{"compound": "W2MoO9", "space_group": "Cmmm", "system": "+1% biaxial strain in the (010) plane", "method": "GGA-PBE", "a-axis lattice constant [Å]": 7.534, "unit-cell parameter b [Å]": 12.85, "c lattice constant [Å]": 3.868, "density [g/cm3]": 5.389, "mean nearest-neighbor separation [Å]": 1.923, "smallest first-neighbour distance of tungsten [Å]": 1.918}
{"compound": "CrMn2GaN", "space_group": "P4/mmm", "system": "(001) biaxial strain, ε = -1%", "method": "LDA", "a-axis lattice constant [Å]": 3.677, "c lattice constant [Å]": 7.442, "density [g/cm3]": 8.106, "mean nearest-neighbor separation [Å]": 1.991, "smallest first-neighbour distance of chromium [Å]": 1.839, "d_max from Cr to its first coordination shell [Å]": 1.839}
{"compound": "In3GaSb4", "space_group": "R3m", "method": "GGA-PBE", "a-axis lattice constant [Å]": 4.628, "c lattice constant [Å]": 90.38, "density [g/cm3]": 5.357, "mean nearest-neighbor separation [Å]": 2.810, "smallest first-neighbour distance of indium [Å]": 2.847, "d_max from In to its first coordination shell [Å]": 2.870}
{"compound": "TaPt3S6Se2", "space_group": "P2/m", "method": "PBE+D3(BJ)", "a-axis lattice constant [Å]": 5.224, "unit-cell parameter b [Å]": 3.562, "c lattice constant [Å]": 12.20, "density [g/cm3]": 8.166, "mean nearest-neighbor separation [Å]": 2.430, "β (conventional cell) [degrees]": 90.20}
{"compound": "ZrCuSi2", "space_group": "P4/nmm", "system": "-3% biaxial strain in the (001) plane", "method": "GGA-PBE", "a-axis lattice constant [Å]": 3.598, "c lattice constant [Å]": 9.378, "density [g/cm3]": 5.769, "mean nearest-neighbor separation [Å]": 2.513, "smallest first-neighbour distance of zirconium [Å]": 2.710, "d_max from Zr to its first coordination shell [Å]": 3.097}
{"compound": "Tb5Gd3Ni2Ag2", "space_group": "F-43m", "method": "PBE+U", "a-axis lattice constant [Å]": 13.45}
{"compound": "RuPdNi2Si4", "space_group": "Pm", "system": "+1.5% [010] uniaxial strain", "method": "GGA-PBEsol", "a-axis lattice constant [Å]": 5.488, "unit-cell parameter b [Å]": 3.119, "c lattice constant [Å]": 6.057, "density [g/cm3]": 7.002, "mean nearest-neighbor separation [Å]": 2.333, "smallest first-neighbour distance of nickel [Å]": 2.322}
{"compound": "ZnHgSSe", "space_group": "R3m", "system": "-1% [11-20] uniaxial strain", "method": "GGA-PBEsol", "a-axis lattice constant [Å]": 4.076, "c lattice constant [Å]": 20.00, "density [g/cm3]": 6.577, "mean nearest-neighbor separation [Å]": 2.402, "smallest first-neighbour distance of zinc [Å]": 2.305, "d_max from Zn to its first coordination shell [Å]": 2.473}
{"compound": "NbMo3N4", "space_group": "C2/m", "system": "(010) biaxial strain, ε = +0.5%", "method": "GGA-PBE", "a-axis lattice constant [Å]": 12.55, "unit-cell parameter b [Å]": 2.866, "c lattice constant [Å]": 10.03, "density [g/cm3]": 8.774, "mean nearest-neighbor separation [Å]": 2.181, "smallest first-neighbour distance of molybdenum [Å]": 2.173}
{"compound": "W3MoGe3Si5", "space_group": "Cm", "method": "GGA-PBE", "a-axis lattice constant [Å]": 8.021, "unit-cell parameter b [Å]": 4.626, "c lattice constant [Å]": 9.263, "density [g/cm3]": 9.718, "mean nearest-neighbor separation [Å]": 2.625, "β (conventional cell) [degrees]": 90.04}
{"compound": "ZrTi3Ge4Si4", "space_group": "C2", "system": "+0.5% [001] uniaxial strain", "method": "r²SCAN", "a-axis lattice constant [Å]": 8.533, "unit-cell parameter b [Å]": 4.987, "c lattice constant [Å]": 8.801, "density [g/cm3]": 5.654, "mean nearest-neighbor separation [Å]": 2.589, "smallest first-neighbour distance of titanium [Å]": 2.597}
{"compound": "GeSi5", "space_group": "Cm", "system": "(001) biaxial strain, ε = +1.2%", "method": "r²SCAN", "a-axis lattice constant [Å]": 10.91, "unit-cell parameter b [Å]": 3.901, "c lattice constant [Å]": 12.64, "density [g/cm3]": 2.628, "mean nearest-neighbor separation [Å]": 2.368, "smallest first-neighbour distance of germanium [Å]": 2.399}